DFT results

BiSbTe2I2 (Pm) was studied in optB88-vdW (remark: without LO-TO splitting), where its highest zone-center phonon equals 160 cm⁻¹. Within PBEsol, RuPd5 (P-62m) (+3% uniaxial deformation along [11-20], cell otherwise fixed) (remark: without LO-TO splitting) is found to have a highest zone-center phonon of 217 cm⁻¹. Nb2VMo (F-43m) was studied in r2SCAN (remark: without LO-TO splitting), where its highest zone-center phonon equals 256 cm⁻¹. Rb4ClBr3 (Pm-3m) (+1.2% uniaxial strain along [110]) was studied in PET-MAD-S 1.6+D3(BJ) (machine-learned potential) (remark: without LO-TO splitting), where its highest zone-center phonon equals 107 cm⁻¹. AlB2N3 (P63mc) (at 12 GPa) was studied in PBEsol (remark: without LO-TO splitting), where its highest zone-center phonon equals 1278 cm⁻¹. Within r2SCAN, La3Zn2Ga (P4/mmm) (remark: without LO-TO splitting) is found to have a highest zone-center phonon of 117 cm⁻¹. La2PtPdP2 (P-6m2) (+2% biaxial strain parallel to (0001)) was studied in PBEsol (remark: without LO-TO splitting), where its highest zone-center phonon equals 260 cm⁻¹. Within r2SCAN, Ga2AsSb (Cm) (-1.5% uniaxial strain along [100]) (remark: without LO-TO splitting) is found to have a highest zone-center phonon of 262 cm⁻¹. RbNaCdO2 (C2/m) was studied in HSE06 (remark: without LO-TO splitting), where its highest zone-center phonon equals 474 cm⁻¹. Ti3Mn (Immm) (at 6 GPa) was studied in r2SCAN (remark: without LO-TO splitting), where its highest zone-center phonon equals 299 cm⁻¹. Within CHGNet 0.3.0+D3(BJ) (machine-learned potential), ordered In0.25Ga0.75P0.75As0.25 (R3m) (-0.5% biaxial strain parallel to (0001)) (remark: without LO-TO splitting) is found to have a highest zone-center phonon of 244 cm⁻¹. Within PBEsol, SnTe3 (P4/mmm) (remark: without LO-TO splitting) is found to have a highest zone-center phonon of 151 cm⁻¹. La3Y3Bi3Te2Se (Cm) (at 4 GPa) was studied in r2SCAN (remark: without LO-TO splitting), where its highest zone-center phonon equals 174 cm⁻¹. FeAg2Cu (P4/mmm) was studied in r2SCAN (remark: without LO-TO splitting), where its highest zone-center phonon equals 212 cm⁻¹. Within HSE06, CrCu2Pd (P4/mmm) (remark: without LO-TO splitting) is found to have a highest zone-center phonon of 240 cm⁻¹. AgCu2SbTe4 (I-42m) was studied in PBEsol (remark: without LO-TO splitting), where its highest zone-center phonon equals 185 cm⁻¹. ReMoS3Te (P3m1) was studied in HSE06+D3(BJ) (remark: without LO-TO splitting), where its highest zone-center phonon equals 491 cm⁻¹. cubic calcium titanate was studied in rigid-ion Morse (force field) (remark: without LO-TO splitting), where its highest zone-center phonon equals 752 cm⁻¹. RuCuNiAl3 (P3m1) was studied in PET-OMat-S (machine-learned potential) (remark: without LO-TO splitting), where its highest zone-center phonon equals 333 cm⁻¹. Within HSE06, Ga4Pb (I4/m) (on the lattice of Al4Pb) (remark: without LO-TO splitting) is found to have a highest zone-center phonon of 140 cm⁻¹. Within MACE-MPA-0 (machine-learned potential), Zr2VN3 (Immm) (remark: without LO-TO splitting) is found to have a highest zone-center phonon of 526 cm⁻¹. Within SevenNet-0 (machine-learned potential), KLuO2 (P63/mmc) (remark: without LO-TO splitting) is found to have a highest zone-center phonon of 506 cm⁻¹. Within PET-OMAD-S (machine-learned potential), SnPbGe4 (Imm2) (remark: without LO-TO splitting) is found to have a highest zone-center phonon of 261 cm⁻¹. Cu2InGaS4 (I-4) was studied in r2SCAN (remark: without LO-TO splitting), where its highest zone-center phonon equals 341 cm⁻¹.